Compound	Symmetry	Case	Method	Remark	Result
AlIn2N3	R3	neutral Al vacancy (VAl) (site 1 of 2), supercell size: 24 atoms	r²SCAN	-	calculated max. energy gap near E_F 0.220 eV; calculated occupied-unoccupied gap 0.220 eV
NbSe3TeW	P3m1	neutral Se vacancy (VSe) (site 2 of 6), supercell size: 48 atoms	r2SCAN+rVV10	-	mean outward displacement of first-shell atoms from the defect site -0.049 Å; largest displacement of a host atom 0.073 Å
W2SSe2Te	P3m1	neutral Se-on-W antisite (next to 3 S and 3 Se), 24-atom cell	r2SCAN+D3(BJ)	-	mean outward displacement of first-shell atoms from the defect site 0.097 Å; largest displacement of a host atom 0.171 Å
Pb5SSe2Te2	I4mm	-	LDA	-	hole conductivity effective mass (directional harmonic mean) 0.307 m0
Bi2Hg(10-10) surface	P-3m1	7.8-Å-thick slab	LDA	doubtful: it includes the strain energy of another functional's geometry	surface energy γ 0.53 J/m^2
HfMoNb2	P4/mmm	vanadium-on-Nb substitution, 1 in every 16 substituted	PBEsol	-	DOS near E_F (about ±0.4 eV) 1.170 states/eV per atom
CrMnV2(110) surface	Fm-3m	6.1-Å-thick slab	PBEsol	-	surface energy γ 3.48 J/m^2
O3SrTc	C2/m	-	HISS	-	calculated minimum direct energy gap 2.189 eV
B8MgTa3	P6/mmm	-	PBEsol	-	DOS near E_F (about ±0.4 eV) 0.232 states/eV per atom
NOP	Cc	S-on-O substitution (SO), 1 in every 12 substituted	HSE06	-	ΔE_sub 3.76 eV
Ta3Au2	I4/mmm	-	EAM (force field)	doubtful: it relaxed to a cell whose proportions differ from the given one's by over 8%	elastic constant C44 65.04 GPa; ν (Hill average) 0.375; polycrystalline longitudinal sound velocity 3.563 km s⁻¹; polycrystalline shear wave velocity 1.595 km s⁻¹; Debye characteristic temperature from elastic data 203.5 K
La7Pt2Te2	Imm2	Zr-on-La substitution (ZrLa) (3-fold site), 1 in every 21 substituted	HSE06	-	DOS near E_F (about ±0.4 eV) 0.778 states/eV per atom
anticotunnite Mg2Si	-	Ge-on-Si substitution (GeSi), 1 in every 16 substituted	r²SCAN	-	a-axis length 7.000 Å; unit-cell parameter b 4.197 Å; c lattice constant 7.994 Å; mean dopant-site bond length (CN = 9) 2.847 Å; ΔV/V (per-atom volumes) 0.126 %
Y5Si3	P63/mcm	Rh substituting for Si, 1 in 12	HSE06	-	DOS near E_F (about ±0.4 eV) 0.459 states/eV per atom
HgZn3Se3Te	Pm	S substituting for Se (next to 1 Hg and 3 Zn), 8.33% S	HSE06	-	a-axis length 7.238 Å; unit-cell parameter b 4.180 Å; c lattice constant 7.266 Å; mean dopant-site bond length (CN = 4) 2.462 Å; ΔV/V (per-atom volumes) -0.830 %
AlCa2GaIr2	C2/c	-	LDA	-	DOS near E_F (about ±0.4 eV) 0.411 states/eV per atom
AgGaTe2	I-42d	Zr-on-Ag substitution (ZrAg), 1 in every 8 substituted	r²SCAN	-	ΔE_sub 0.88 eV
As2Ga6PSb3	P1	Si-on-Sb substitution (SiSb) (site 3 of 3), 1 in every 6 substituted	MS1	doubtful: it includes the strain energy of another functional's geometry	ΔE_sub 0.65 eV
CTa	I4/mmm	N-on-C substitution (NC), -1.6% biaxial strain in the (001) plane, 1/16 doping	PBEsol	-	DOS near E_F (about ±0.4 eV) 0.288 states/eV per atom
BiSSbSe2	Pm	-	BEEF-vdW	-	atomic volume 30.0 Å^3/atom
SbSe2	C2/m	sheet, 1 layer	HSE06+D3	-	average nearest-neighbor distance 2.489 Å; distance between the outermost atomic planes 3.167 Å; a-axis length 4.060 Å; unit-cell parameter b 15.65 Å
AlFeMnNb(110) surface	F-43m	10.4-Å-thick slab	r²SCAN	doubtful	workfunction 4.50 eV
TiWAl6	C2/m	-	LAK	-	DOS near E_F (about ±0.4 eV) 0.221 states/eV per atom
Cl6LuNa3	R-3	neutral Cl interstitial (Cl_i), supercell size: 30 atoms	PBEsol	-	total spin magnetic moment of the cell 1 μB; max. atomic spin moment m_s 0.212 μB